Relaxed structures from a DFT study of interstitial O near the interface of ZrO2/SiO2 on Si(001)

They can include metastable forms and reference structures, such as a clean host or a free molecule. Learned potentials proposed many of the starting structures, and made any amorphous part.

A periodic cell (H4O131Si122Zr33), relaxed in HSE06:
290
Lattice="10.8885 0 0 0 10.8885 0 1.0815 -0.3679 38.1182" pbc="T T T"
O 2.837 2.755 0.162
O 8.291 8.132 0.219
Si 4.017 3.876 0.287
Si 9.436 9.283 0.274
Si 1.581 1.751 0.421
Si 1.982 7.074 0.381
Si 4.079 9.413 0.437
Si 7.167 6.996 0.497
Si 7.492 1.813 0.584
Si 9.159 3.587 0.63
Si 0.216 8.166 1.547
Si 2.807 0.081 1.626
Si 8.463 0.033 1.729
Si 5.656 2.809 1.656
Si 3.008 5.484 1.72
Si 8.264 5.4 1.791
Si 5.608 8.217 1.756
Si 0.086 2.774 1.864
Si 4.25 1.42 2.974
Si 9.731 6.814 2.977
Si 1.502 9.558 2.998
Si 1.542 4.18 3.073
Si 4.32 6.82 3.137
Si 7.008 9.593 3.06
Si 9.766 1.309 3.207
Si 6.907 4.118 3.174
Si 5.612 0.081 4.369
Si 2.918 2.772 4.39
Si 0.145 5.502 4.4
Si 2.884 8.217 4.375
Si 8.375 8.178 4.38
Si 0.239 -0.035 4.51
Si 8.334 2.721 4.458
Si 5.625 5.485 4.545
Si 1.468 6.883 5.71
Si 4.255 9.61 5.722
Si 1.592 1.402 5.796
Si 6.957 1.387 5.805
Si 4.234 4.116 5.828
Si 9.718 4.109 5.793
Si 7.033 6.846 5.825
Si 9.702 9.518 5.804
Si 2.787 5.517 7.037
Si 8.344 0.011 7.139
Si 5.637 8.279 7.077
Si 2.938 0.051 7.165
Si 0.215 2.75 7.158
Si 5.626 2.755 7.179
Si 8.382 5.458 7.195
Si 11.06 8.18 7.167
Si 4.054 7.03 8.277
Si 9.741 1.345 8.498
Si 7.099 3.992 8.547
Si 1.584 4.132 8.513
Si 7.022 9.539 8.527
Si 1.518 9.585 8.491
Si 4.321 1.376 8.55
Si 9.753 6.803 8.559
O 4.83 5.979 9.219
Si 5.705 0.018 9.896
Si 11.055 -0.012 9.868
Si 8.415 2.644 9.913
Si 2.991 2.789 9.874
Si 11.112 5.437 9.909
Si 8.374 8.156 9.905
Si 2.875 8.27 9.853
Si 5.891 5.184 10.134
Si 1.603 1.363 11.105
Si 9.733 4.06 11.243
Si 1.628 6.798 11.226
Si 4.377 9.509 11.214
Si 7.058 1.311 11.337
Si 7.096 6.774 11.337
Si 9.732 9.502 11.297
Si 4.386 3.961 11.427
Si 3.014 0.062 12.442
Si 11.105 2.627 12.476
Si 3.021 5.482 12.621
Si 11.152 8.136 12.608
Si 8.36 -0.086 12.738
Si 8.434 5.424 12.679
Si 5.701 8.139 12.661
Si 5.734 2.617 12.793
Si 1.582 4.016 13.74
Si 1.706 9.58 13.775
Si 4.313 1.232 14.034
Si 9.811 1.294 13.961
Si 9.814 6.789 14.018
Si 7.064 4.081 14.097
Si 4.285 6.877 14.087
Si 7.025 9.433 14.191
Si 2.654 2.487 15.114
Si 11.01 5.141 15.136
Si 0.587 0.156 15.189
Si 8.78 2.937 15.251
Si 3.298 8.722 15.261
Si 5.123 10.316 15.312
Si 5.888 5.732 15.36
Si 8.277 7.815 15.51
O 1.575 1.376 15.631
O 9.908 4.043 15.72
O 7.102 6.728 15.798
H 0.918 5.729 16.233
O 3.047 3.31 16.458
O 8.229 2.17 16.585
O 11.233 10.224 16.59
O 2.504 8.616 16.725
H 5.406 10.725 16.718
O 5.147 5.392 16.771
O 8.922 8.087 17.005
Si 1.31 9.346 17.571
O 6.506 3.541 17.936
Si 2.601 3.374 18.01
O 10.063 5.923 18.044
Si 7.893 2.717 18.07
O 1.09 3.99 18.157
Si 5.339 4.632 18.174
Si 9.806 7.51 18.249
O 11.242 8.25 18.272
O 2.664 1.894 18.627
O 9.244 3.492 18.557
O 3.853 4.186 18.674
Si 10.521 4.509 18.708
O 1.994 10.252 18.723
O 7.487 1.521 19.05
O 5.953 5.552 19.357
Si 2.068 0.744 19.571
O 9.036 7.753 19.683
O 11.45 1.226 19.954
O 6.648 10.109 20.053
Si 7.536 0.564 20.336
O 10.721 4.756 20.282
O 9.121 0.25 20.542
O 2.937 0.581 20.919
Si 6.373 5.199 20.881
Si 10.396 1.02 21.136
O 7.818 4.557 21.17
Si 9.202 8.001 21.282
Zr 5.974 8.821 21.372
O 5.279 4.167 21.52
O 6.35 6.669 21.578
O 7.068 1.227 21.723
O 10.37 8.959 21.669
O 3.253 5.77 21.767
Zr 9.718 4.471 21.893
O 10.039 2.412 21.953
O 4.133 8.244 21.97
O 9.323 6.598 22.139
O 7.851 8.578 22.08
O 2.852 3.161 22.241
Si 3.892 4.377 22.285
O 1.544 7.69 22.259
O 11.057 0.287 22.425
Si 3.014 7.193 22.476
O 5.38 10.29 22.665
Zr 3.136 1.041 22.835
O 11.278 4.807 23.239
Zr 0.688 9.233 23.215
Zr 7.575 6.646 23.405
O 2.583 9.968 23.373
Zr 6.578 0.872 23.618
O 4.877 1.948 23.674
O 1.602 1.828 23.823
O 3.854 4.6 23.938
O 6.464 5.034 23.942
O 8.85 4.888 24.024
Zr 10.432 1.554 24.051
O 8.411 2.014 24.097
O 3.342 7.215 24.142
O 5.879 7.629 24.14
Zr 4.433 9.215 24.233
Zr 1.848 3.84 24.257
Zr 10.417 6.039 24.831
O 11.456 7.846 24.781
O 10.632 10.634 24.848
O 8.715 7.458 24.873
O 6.226 10.173 24.99
Zr 7.508 3.636 25.142
Zr 5.028 5.946 25.102
O 3.707 0.328 25.189
O 10.998 3.081 25.356
O 6.574 1.701 25.626
O 1.371 5.493 25.559
Zr 4.531 2.209 25.821
O 2.709 3.032 25.997
O 5.586 4.028 26.057
Zr 2.135 7.324 26.138
O 3.702 8.775 26.138
O 6.692 6.29 26.453
O 3.748 6.04 26.636
O 8.596 9.78 26.631
O 9.777 6.018 26.707
Zr 6.803 -0.219 26.869
Zr 8.297 7.598 26.884
Zr 10.515 10.436 26.915
O 1.467 0.796 27
O 7.986 3.767 27.041
O 1.279 9.142 27.007
Zr 3.023 10.479 27.031
O 9.928 1.476 27.167
Zr 0.934 2.74 27.262
O 4.707 0.907 27.461
O 6.485 8.851 27.696
Zr 6.498 4.929 28.019
O 9.975 7.96 28.132
O 1.891 6.884 28.189
O 7.258 1.155 28.306
O 10.387 3.941 28.327
Zr 8.886 2.506 28.541
O 2.246 3.775 28.451
O 4.909 3.688 28.599
Zr 3.357 5.481 28.637
O 8.026 6.199 28.672
Zr 9.957 5.891 28.879
O 5.202 6.41 28.985
O 2.793 9.699 29.014
O 10.617 10.352 29.014
Zr 0.831 8.535 29.124
Zr 5.597 1.894 29.348
O 0.88 1.895 29.525
Zr 5.773 8.346 29.539
O 7.295 3.474 29.557
O 5.4 10.513 29.806
O 3.719 1.528 30.032
O 11.042 6.977 30.257
O 9.234 1.87 30.432
Zr 2.332 2.979 30.358
O 2.86 5.12 30.517
O 7.38 8.246 30.543
Zr 10.876 0.5 30.747
Zr 3.602 10.379 30.672
O 9.548 4.651 30.927
O 0.92 9.385 31.038
O 4.431 8.507 31.067
O 5.843 2.507 31.413
Zr 7.914 3.263 31.565
O 1.939 0.889 31.77
O 1.058 3.704 31.852
Si 10.58 4.518 32.149
Si 7.705 8.439 32.111
O 3.517 3.416 32.219
O 7.066 4.954 32.251
Zr 11.157 7.909 32.318
O 2.416 7.236 32.429
O 9.169 7.888 32.37
O 9.87 0.104 32.451
O 7.451 9.981 32.499
Zr 2.519 5.207 32.636
Si 4.825 2.617 32.681
O 7.821 1.735 32.807
O 11.232 5.848 32.775
O 6.516 7.612 32.933
O 3.19 9.868 32.869
Si 8.403 0.269 33.105
O 4.241 1.144 33.057
O 4.739 5.975 33.148
Zr 4.065 7.989 33.149
Si 2.731 0.505 33.156
O 9.782 3.628 33.28
Si 6.384 5.965 33.274
O 5.424 3.321 34.025
O 11.176 8.737 34.121
O 1.912 0.811 34.479
O 2.42 5.247 34.595
O 8.255 0.093 34.727
O 7.195 5.855 34.682
Si 9.988 3.462 34.931
O 3.407 7.648 35
O 11.51 2.906 35.283
O 8.799 2.522 35.447
O 9.252 7.478 35.43
O 3.482 2.545 35.516
O 9.624 4.926 35.502
Si 1.952 1.965 35.627
Si 5.105 2.807 35.553
Si 2.432 6.49 35.626
Si 10.739 8.159 35.555
Si 7.813 1.265 35.746
O 6.202 1.593 35.702
Si 8.476 6.077 35.664
O 11.818 7.017 35.921
O 5.421 3.81 36.802
O 10.778 9.237 36.798
O 1.867 1.267 37.086
O 2.86 5.922 37.087
O 8.146 0.808 37.249
O 7.83 6.033 37.152
H 5.813 9.614 37.346
H 10.723 3.631 37.415
O 4.072 7.919 38.083

A periodic cell (H4O131Si122Zr33, charge +1, net moment 1 μB), relaxed in HSE06:
290
Lattice="10.8885 0 0 0 10.8885 0 1.0815 -0.3679 38.1182" pbc="T T T"
O 2.832 2.763 0.188
O 8.29 8.139 0.245
Si 4.014 3.881 0.274
Si 9.436 9.287 0.258
Si 1.576 1.755 0.411
Si 1.984 7.074 0.362
Si 4.082 9.42 0.425
Si 7.167 6.995 0.486
Si 7.493 1.817 0.566
Si 9.162 3.593 0.617
Si 0.217 8.169 1.549
Si 2.808 0.086 1.626
Si 8.462 0.038 1.728
Si 5.658 2.813 1.656
Si 3.006 5.488 1.724
Si 8.267 5.4 1.792
Si 5.607 8.221 1.754
Si 0.082 2.778 1.866
Si 4.251 1.425 2.966
Si 9.732 6.817 2.968
Si 1.501 9.563 2.991
Si 1.542 4.182 3.066
Si 4.318 6.826 3.131
Si 7.01 9.595 3.052
Si 9.762 1.313 3.204
Si 6.906 4.123 3.171
Si 5.613 0.087 4.37
Si 2.919 2.775 4.396
Si 0.142 5.504 4.404
Si 2.881 8.224 4.379
Si 8.374 8.179 4.385
Si 0.237 -0.032 4.511
Si 8.332 2.726 4.465
Si 5.621 5.488 4.548
Si 1.469 6.883 5.708
Si 4.257 9.616 5.718
Si 1.591 1.403 5.792
Si 6.959 1.387 5.805
Si 4.236 4.117 5.829
Si 9.718 4.111 5.793
Si 7.031 6.847 5.824
Si 9.704 9.518 5.802
Si 2.786 5.519 7.043
Si 8.345 0.011 7.147
Si 5.634 8.284 7.08
Si 2.937 0.054 7.17
Si 0.215 2.75 7.165
Si 5.629 2.756 7.187
Si 8.379 5.458 7.203
Si 11.06 8.181 7.173
Si 4.055 7.031 8.28
Si 9.743 1.344 8.5
Si 1.584 4.132 8.514
Si 7.022 9.537 8.527
Si 1.52 9.585 8.492
Si 4.321 1.376 8.551
Si 7.104 3.988 8.553
Si 9.751 6.804 8.56
O 4.847 5.981 9.209
Si 5.704 0.018 9.906
Si 11.055 -0.014 9.876
Si 8.419 2.641 9.924
Si 2.991 2.789 9.883
Si 11.111 5.437 9.917
Si 8.372 8.154 9.915
Si 2.875 8.271 9.859
Si 5.893 5.184 10.14
Si 1.605 1.36 11.108
Si 9.735 4.059 11.248
Si 1.629 6.799 11.228
Si 4.379 9.505 11.217
Si 7.06 1.308 11.343
Si 7.099 6.771 11.345
Si 9.732 9.501 11.301
Si 4.387 3.959 11.431
Si 3.015 0.06 12.455
Si 11.108 2.624 12.488
Si 3.022 5.483 12.627
Si 11.152 8.133 12.617
Si 8.36 -0.089 12.747
Si 8.435 5.421 12.693
Si 5.703 8.138 12.672
Si 5.735 2.618 12.803
Si 1.585 4.018 13.742
Si 1.709 9.574 13.778
Si 4.317 1.229 14.041
Si 9.813 1.289 13.964
Si 9.818 6.786 14.025
Si 7.066 4.077 14.107
Si 4.283 6.878 14.091
Si 7.027 9.431 14.199
Si 2.655 2.49 15.125
Si 0.589 0.15 15.2
Si 11.016 5.14 15.151
Si 8.782 2.929 15.266
Si 3.299 8.721 15.275
Si 5.127 10.317 15.326
Si 5.885 5.73 15.373
Si 8.283 7.813 15.524
O 1.575 1.374 15.621
O 9.914 4.037 15.711
O 7.103 6.727 15.788
H 0.928 5.726 16.243
O 3.043 3.314 16.461
O 8.236 2.158 16.592
O 11.237 10.215 16.592
H 5.417 -0.161 16.728
O 2.503 8.61 16.728
O 5.138 5.401 16.775
O 8.926 8.083 17.008
Si 1.311 9.34 17.586
O 6.513 3.552 17.902
Si 2.599 3.371 18.021
O 10.064 5.917 18.034
Si 7.891 2.718 18.077
O 1.09 3.989 18.156
Si 5.342 4.631 18.179
Si 9.806 7.501 18.261
O 11.242 8.242 18.273
O 2.663 1.886 18.619
O 9.246 3.49 18.55
O 3.857 4.179 18.674
Si 10.522 4.508 18.717
O 1.998 10.251 18.724
O 7.464 1.533 19.056
O 5.961 5.547 19.355
Si 2.071 0.743 19.579
O 9.032 7.745 19.683
O 11.453 1.225 19.953
O 6.646 10.108 20.048
Si 7.532 0.563 20.336
O 10.721 4.763 20.284
O 9.122 0.258 20.518
O 2.944 0.58 20.919
Si 6.377 5.2 20.886
Si 10.392 1.022 21.131
O 7.821 4.554 21.164
Si 9.201 8.001 21.284
Zr 5.972 8.825 21.377
O 5.281 4.169 21.517
O 6.354 6.672 21.575
O 7.074 1.221 21.727
O 10.375 8.959 21.652
O 3.253 5.769 21.763
O 10.036 2.415 21.945
Zr 9.716 4.471 21.901
O 4.132 8.243 21.962
O 9.322 6.6 22.14
O 7.853 8.584 22.079
O 2.855 3.159 22.238
Si 3.893 4.377 22.284
O 1.544 7.689 22.252
O 11.044 0.285 22.421
Si 3.014 7.193 22.472
O 5.374 10.294 22.666
Zr 3.141 1.041 22.841
O 11.279 4.809 23.236
Zr 0.687 9.232 23.208
Zr 7.575 6.651 23.408
O 2.58 9.968 23.369
Zr 6.578 0.872 23.623
O 4.88 1.952 23.676
O 1.6 1.827 23.817
O 3.854 4.601 23.936
O 6.465 5.038 23.94
Zr 10.43 1.552 24.048
O 8.851 4.889 24.02
O 8.411 2.017 24.095
O 3.342 7.217 24.138
O 5.878 7.633 24.135
Zr 4.429 9.216 24.233
Zr 1.848 3.84 24.253
Zr 10.418 6.04 24.829
O 11.456 7.846 24.775
O 10.632 10.634 24.845
O 8.716 7.46 24.873
O 6.223 10.173 24.99
Zr 7.507 3.638 25.14
Zr 5.026 5.948 25.098
O 3.705 0.33 25.184
O 10.997 3.083 25.352
O 6.575 1.701 25.629
O 1.371 5.493 25.557
Zr 4.532 2.213 25.821
O 2.708 3.032 25.994
O 5.586 4.03 26.054
Zr 2.133 7.325 26.133
O 3.7 8.776 26.136
O 6.691 6.29 26.449
O 3.747 6.041 26.634
O 8.595 9.781 26.628
O 9.775 6.017 26.705
Zr 6.802 -0.221 26.869
Zr 8.295 7.6 26.882
Zr 10.512 10.437 26.909
O 1.464 0.798 26.999
O 7.984 3.766 27.04
O 1.276 9.143 27.003
Zr 3.021 10.481 27.026
O 9.926 1.478 27.162
Zr 0.931 2.741 27.255
O 4.705 0.907 27.46
O 6.487 8.846 27.695
Zr 6.495 4.929 28.015
O 9.974 7.959 28.129
O 1.885 6.882 28.185
O 7.256 1.153 28.307
O 10.385 3.94 28.327
O 2.244 3.774 28.449
Zr 8.883 2.505 28.535
O 4.906 3.684 28.593
Zr 3.353 5.481 28.63
O 8.025 6.197 28.67
Zr 9.955 5.891 28.871
O 5.198 6.407 28.984
O 2.79 9.695 29.008
O 10.615 10.351 29.012
Zr 0.829 8.535 29.116
Zr 5.594 1.893 29.341
O 0.877 1.893 29.527
Zr 5.774 8.342 29.535
O 7.291 3.472 29.555
O 5.394 10.504 29.799
O 3.718 1.524 30.035
O 11.037 6.979 30.259
O 9.229 1.868 30.431
Zr 2.331 2.976 30.353
O 2.857 5.121 30.516
O 7.38 8.245 30.542
Zr 10.873 0.499 30.742
Zr 3.597 10.374 30.664
O 9.544 4.646 30.931
O 0.923 9.384 31.034
O 4.43 8.502 31.067
O 5.844 2.5 31.412
Zr 7.911 3.259 31.556
O 1.939 0.888 31.772
O 1.059 3.703 31.851
Si 10.581 4.516 32.147
Si 7.703 8.441 32.109
O 3.517 3.416 32.217
O 7.067 4.95 32.254
Zr 11.153 7.905 32.301
O 2.414 7.236 32.428
O 9.166 7.892 32.377
O 9.87 0.101 32.451
O 7.447 9.982 32.5
Zr 2.518 5.207 32.623
Si 4.824 2.616 32.675
O 7.823 1.739 32.818
O 11.23 5.847 32.774
O 6.515 7.611 32.932
O 3.195 9.868 32.872
Si 8.403 0.269 33.1
O 4.24 1.15 33.073
O 4.738 5.974 33.148
Zr 4.066 7.989 33.136
Si 2.733 0.504 33.154
O 9.789 3.625 33.285
Si 6.382 5.965 33.268
O 5.423 3.323 34.023
O 11.184 8.73 34.117
O 1.914 0.811 34.481
O 2.414 5.243 34.592
O 8.258 0.091 34.727
O 7.194 5.856 34.682
Si 9.991 3.462 34.928
O 3.41 7.649 35.002
O 11.511 2.908 35.296
O 9.255 7.477 35.442
O 3.483 2.544 35.534
O 8.806 2.522 35.463
Si 5.106 2.807 35.542
O 9.625 4.923 35.511
Si 10.746 8.154 35.543
Si 1.952 1.967 35.619
Si 2.434 6.49 35.611
Si 7.814 1.266 35.735
O 6.204 1.598 35.709
Si 8.477 6.075 35.653
O 11.825 7.021 35.94
O 5.419 3.811 36.8
O 10.775 9.237 36.793
O 1.864 1.27 37.088
O 2.866 5.919 37.081
O 7.832 6.034 37.15
O 8.14 0.803 37.246
H 5.813 9.619 37.334
H 10.742 3.653 37.415
O 4.073 7.924 38.093
